We ran r2SCAN on a neutral hafnium vacancy in a sheet of hafnium tritelluride (HfTe3) (32-atom cell, Hf-rich) (remark: doubtful: it includes the strain energy of another functional's geometry) and found that its energy of formation is 4.33 eV.

We ran PBEsol on Mg3CdZn2S6 [C2, #5] and found that its volume per atom is 21.7 Å³ per atom.

When Co2PtPd [Pmmm] is calculated with PBE, the ν_H is 0.292, the longitudinal sound speed in the polycrystalline material is 4.979 km s⁻¹, the transverse elastic wave velocity in the polycrystal is 2.700 km s⁻¹ and the elastic-constant Debye temperature T_D is 377.6 K.

We ran PBE on Al7InP6As2 [C2] and found that its volume per atom is 22.1 Å³ per atom.